Sr2Ag2RuO6 (C2/m) by r²SCAN -> states at the Fermi level 0.47 per eV per atom
MgPd5In2 (I4/mmm) by r²SCAN -> states at the Fermi level 0.33 per eV per atom